Simulation summary

## alpha-quartz SiO2 (P3221), Bi on Si's site, net spin 1 μB at charge 0 and 0 μB at charge -1
r²SCAN results
remark: other motions may carry the capture; one vibration describes it poorly; such barriers missed their lab check, and real ones can be far lower
Marcus activation energy for electron capture by the defect in charge state 0: 1.68 eV

## a-InGaZnO4, In atom (bonded to 6 O; 2.83 Å from the defect) at interstitial H (charge -1; as a hydroxyl; nearest metals Zn at 2.5 Å, Zn at 2.6 Å, In at 2.6 Å, In at 2.8 Å and Ga at 2.9 Å)
HSE06 on r2SCAN geometries results
remark: such values missed their lab check, which had only other elements; a learned potential made the glass; metals trap two of the electrons, and in HSE06 such forms are almost never as stable as charge +1; includes a lasting rearrangement of the glass
¹¹⁵In quadrupolar coupling constant C_Q: -189 MHz

## 4H-SiC (P63mc), Mg on C's site, 4H polytype, quasi-cubic (k) C site, neutral, Mg relaxed off the site, like an interstitial beside a vacancy, 1e20 defects/cm³, averaged over directions
PBEsol (partly with r2SCAN force constants) + T-matrix and Boltzmann transport results
remark: the same calculation in r2SCAN missed its lab check; from a small supercell, whose images affect the defect strongly
drop in κ_lat at T = 300 K: 66 %
extra thermal resistivity at T = 300 K: 4.6 m K/kW

## single Cu_Al defect in the first atomic layer of Al3Sc(111) (Al/Sc termination)
RPBE on rescaled rev-vdW-DF2 geometries results
remark: the same calculation in rev-vdW-DF2 missed its lab check on pure metals
formation energy of substitutional Cu on the Al site (referenced to the elemental solids): 0.51 eV
solute segregation energy (zero at the corresponding site 4.9 Å deep, negative where this site is more stable): 0.26 eV

## gas-phase SiHFBrI fragmenting into SiHFBr and atomic iodine
B2GP-PLYP-D3(BJ)//ωB97X-D3(BJ) results
remark: not checked against measurements
bond dissociation energy at 0 K: 3.18 eV

## m-HfO2, Lu_{Hf}, total spin moment of 2 μB in the +1 charge state and 1 μB in the 0 charge state
HSE06 + one-dimensional multiphonon theory results
remark: the same atoms are lower as another defect; the host also self-traps holes; from an extrapolated curve; near or past the s-wave limit, so it only shows fast capture; such values missed their lab check badly, and real capture can be far faster
hole trapping cross-section at 300 K, direct multiphonon mechanism, trap charge 0 before capture: 2.2e-16 cm²
hole trapping cross-section at 150 K, direct multiphonon mechanism, trap charge 0 before capture: 3.8e-17 cm²
hole trapping cross-section at 450 K, direct multiphonon mechanism, trap charge 0 before capture: 5.2e-16 cm²
direct multiphonon hole capture coefficient at 300 K for the defect in charge state 0: 1.5e-09 cm³/s
activation energy of the hole capture cross section near 300 K for charge state 0: 0.06 eV

## Si atom dissolved interstitially in amorphous TaC, starting positions at the largest voids, after relaxation, mean over sites
r²SCAN results
remark: not checked against measurements; a learned potential made the glass; the glass settled further at some sites
solution energy with bulk silicon as the reference state: 0.21 eV

## Si(001)-2×1 surface without adsorbates, band of the Si-H stretch of SiH3 bonded to Sn (one mode per cell) at the reacting site after the step SiH4(g) → SiH3* + H* (at the two atoms of one dimer (bare Si and bare Sn)), 2.4 nm² per periodic cell
PBEsol results
remark: the product may have lower forms
average length of the stretching bonds: 1.497 Å

## bare Mo(110) slab, S atom (bonded to 2 C, and to Mo of the surface) of intact adsorbed thiophene, areal coverage of 0.89 per square nanometer
r2SCAN on r2SCAN+rVV10 geometries results
remark: at best metastable, as a reacted form is lower
Bader atomic charge q(S) in the electronic ground state: -0.05 e
QTAIM charge of S in the presence of the core hole, including the hole's charge: -0.17 e
number of electrons gained by the adsorbate on core-hole formation from Bader analysis, which overestimates the charge transfer: 0.84

## indium-doped wurtzite Ga0.75Sc0.25N (12.5% of cation sites), fully relaxed, one Ga30Sc12In6N48 SQS, uniform switching through the layered hexagonal (P6_3/mmc) structure
PBEsol results
remark: not checked against measurements
polarisation switching barrier: 231.5 meV per formula unit
reaction energy of polarization switching, E_final − E_initial, without dopant rearrangement: 3.4 meV per formula unit
P_s along c (ΔP/2): 118.5 μC cm⁻²

## H⁻ formation from gaseous MoH4 by electron-induced ion-pair dissociation, leaving a rearranged MoH3⁺ fragment
PBE0-D3(BJ)//ωB97X-D3(BJ) results
remark: not checked against measurements
0 K thermochemical threshold energy: 9.31 eV

## gas-phase dissociation PGMEA → CH3OCH2C(CH3)OC(O)CH3 + H, parent molecule: 1-methoxy-2-propyl acetate
r2SCAN-D4//ωB97X-D3(BJ) results
remark: not checked against measurements
bond dissociation energy at 0 K: 3.90 eV

## single Co adatom on Ru(0001) with In in a quarter of its top layer
PBEsol results
remark: not checked against measurements; the added element's arrangement is assumed
lowest hopping diffusion barrier: 1.135 eV
adatom–surface atom exchange barrier, E_ex: 1.704 eV

## amorphous Al2O3 with 7.2 OH/nm², reaction [C5HF6O2]* + MoO2Cl2 → Cl* + [C5HF6O2]MoO2Cl at a full inhibitor layer of hexafluoroacetylacetone (enol) (bound by Hhfac + OH* → C5HO2F6* + H2O; 2.7 per nm²), less one molecule per cell,, 1.11 nm² supercell, gas pressure 10 Pa
transition-state theory on rev-vdW-DF2//r2SCAN+rVV10 results
remark: not checked against measurements; from a constrained structure, not a true saddle; one patch of a glass that a learned potential made; the constraint may raise the top; the products lie above the transition state; the slab has a lower form; with estimated vibrations
log10 of the first-order rate constant for reaction of the adsorbed species, in s⁻¹, at 400 °C: 2.6

## gaseous SiCl2I2⁺, doublet, cation of: dichlorodiiodosilane
ωB97X-D3(BJ) results
zero-point energy: 0.162 eV
lowest harmonic vibrational frequency: 86 cm-1
ω_max (harmonic): 702 cm-1

## the gas-phase reaction PtMe2(cod) + NH3 → PtMe(NH2)(cod) + CH4, cod: 1,5-cyclooctadiene
r2SCAN-D4//PBE0-D3(BJ) results
remark: not checked against measurements; the barrier from the reactants' complex may be much higher
enthalpy of activation, ΔH‡, at T = 298 K for a single step, with separated reactants as the zero of enthalpy: 141.3 kJ mol⁻¹